First-principles data

rev-vdW-DF2 predicts that the band of the bend of OH bonded to Hf and Si (the higher in wavenumber of 2 such; one mode per cell) at the reacting site after the step Hf-O-H* + InMe3 → Hf-O-InMe2* + CH4 (earlier: HfCl4 binds at O-H and loses Cl as HCl, then H2O replaces the grafted group's Cl with OH, releasing HCl (three times)) on α-cristobalite SiO2(101) with 4.9 single silanols per nm² (1.6 nm² cell) (remark: not checked against measurements; the product may have lower forms) has an infrared intensity (per cell, field normal to the surface) of 33 km/mol.